Calculations on trigonal Au₇GeSi [P3m1] with GGA-PBEsol (remark: doubtful: it includes the strain energy of another functional's geometry) yield a formation energy per atom of 0.1 eV atom⁻¹. Calculations on tetragonal BaSrHfTiO₆ [P4₂/mmc] with MACE-MPA-0+D3(BJ) (machine-learned potential) yield a formation energy per atom of -3.5 eV atom⁻¹. With rVV10, we obtain for WCr3O12 [Pm] a formation energy per atom of -1.8 eV atom⁻¹. With GGA-PBE, we obtain for ErFeSi [Pnma] a formation energy per atom of -0.6 eV atom⁻¹. With RPBE, we obtain for tetragonal ordered Sc₀.₅In₀.₅N [P4/mmm] a formation energy per atom of -0.6 eV atom⁻¹. Calculations on orthorhombic GaB₂As₂P [Amm2] with SevenNet-0 (machine-learned potential) (remark: doubtful: it includes the strain energy of another functional's geometry) yield a formation energy per atom of 0.3 eV atom⁻¹. Calculations on tetragonal Na₂Mn₂AsSb [P4mm] with GGA-PBE (remark: doubtful: it includes the strain energy of another functional's geometry) yield a formation energy per atom of -0.3 eV atom⁻¹. Calculations on tetragonal Pb₂TaSnO₆ [P4/mmm] with LDA (remark: doubtful: it includes the strain energy of another functional's geometry) yield a formation energy per atom of -2.0 eV atom⁻¹. With MACE-MPA-0 (machine-learned potential), we obtain for orthorhombic CsPbSnI₅ [Fmmm] a formation energy per atom of -1.0 eV atom⁻¹. With PBE+U, we obtain for tetragonal Zn₂VAs₂O₉ [I4cm] a formation energy per atom of -1.9 eV atom⁻¹. With PET-OMat-S (machine-learned potential), we obtain for trigonal ordered In₀.₅Al₀.₅As [P3m1] a formation energy per atom of -0.3 eV atom⁻¹. With PET-OMat-S (machine-learned potential), we obtain for monoclinic Pt₃NiGe₂Si₂ [Pm] a formation energy per atom of -0.5 eV atom⁻¹. With GGA-PBE, we obtain for trigonal Cd₆S₅Te [P3m1] a formation energy per atom of -0.6 eV atom⁻¹. Calculations on monoclinic Pt₄Pd₃NiSi₈ [Pm] with MACE-MPA-0 (machine-learned potential) yield a formation energy per atom of -0.6 eV atom⁻¹. With GGA-PBEsol, we obtain for Mg2CdZnO4 [P4/mmm] a formation energy per atom of -1.9 eV atom⁻¹. Calculations on cubic Si₃Sb₄ [Fd-3m] with PBEsol+D3(BJ) (remark: doubtful: it includes the strain energy of another functional's geometry) yield a formation energy per atom of 0.4 eV atom⁻¹. Calculations on CuO [F-43m] with GGA-PBEsol (remark: doubtful) yield a formation energy per atom of -0.4 eV atom⁻¹. As measured, CuO (monoclinic, C2/c) has a formation enthalpy of -157.3 kJ/mol. With GGA-PBE, we obtain for rhombohedral BiMn₂SbO₆ [R3] (spins ferromagnetic) a formation energy per atom of -1.4 eV atom⁻¹. With PET-OMat-S (machine-learned potential), we obtain for trigonal InGaPSb [P3m1] a formation energy per atom of -0.1 eV atom⁻¹. Calculations on tetragonal Cu₂PF [P-4m2] with PBE+D3(BJ) (remark: doubtful: it relaxed to a cell whose proportions differ from the given one's by over 8%) yield a formation energy per atom of -0.4 eV atom⁻¹. Calculations on monoclinic TlGaSeTe [C2] with GGA-PBE yield a formation energy per atom of -0.3 eV atom⁻¹. With GGA-PBE, we obtain for monoclinic Ni₃CdGe₄S₈ [Pm] a formation energy per atom of -0.2 eV atom⁻¹. Calculations on tetragonal ordered CaSe₀.₂₅Te₀.₇₅ [P-4m2] with GGA-PBEsol yield a formation energy per atom of -1.5 eV atom⁻¹. With optB88-vdW, we obtain for orthorhombic ZnTe₅ [Pmna] (remark: doubtful: it includes the strain energy of another functional's geometry) a formation energy per atom of 0.2 eV atom⁻¹. Calculations on orthorhombic TiSiO₄ [Cmmm] with GGA-PBEsol yield a formation energy per atom of -2.9 eV atom⁻¹. With GGA-PBEsol, we obtain for orthorhombic ErTiC₄ [Pmmm] a formation energy per atom of 0.0 eV atom⁻¹. With GGA-PBEsol, we obtain for tetragonal NbZn [P4/mmm] a formation energy per atom of -0.1 eV atom⁻¹. With GGA-PBE, we obtain for PtMo3Se5Te3 [P3m1] (remark: doubtful: it includes the strain energy of another functional's geometry) a formation energy per atom of -0.3 eV atom⁻¹. Calculations on hexagonal Y₂AuP₃ [P-6m2] with GGA-PBEsol yield a formation energy per atom of -0.8 eV atom⁻¹. Calculations on hexagonal ZrMoN₂ [P-6m2] with SCAN yield a formation energy per atom of -1.0 eV atom⁻¹. Calculations on HfW2TiO8 [P2/m] with GGA-PBE (remark: doubtful: it includes the strain energy of another functional's geometry) yield a formation energy per atom of -2.5 eV atom⁻¹. With GGA-PBEsol, we obtain for ZrW2TiSi4 [Pm] a formation energy per atom of -0.4 eV atom⁻¹.